formula, case, theory, remark, ¹¹⁵In quadrupolar coupling constant C_Q [MHz]
reduced-density amorphous InGaZnO₄ (ρ = 5.24 g cm⁻³), "In atom (bonded to 5 O; 3.12 Å from the defect) at an O vacancy with one H 2.8 Å away (charge -1; as H on metal; the missing O was bonded to 2 Ga and 2 Zn; the metals nearest to the vacant site are Ga at 1.5 Å, Ga at 1.6 Å, Zn at 2.5 Å, Zn at 2.8 Å and Ga at 3.6 Å)", LAK on r2SCAN geometries, "such values missed their lab check, which had only other elements; a learned potential made the glass; metals trap two of the electrons, and in HSE06 such forms are almost never as stable as charge +1", -203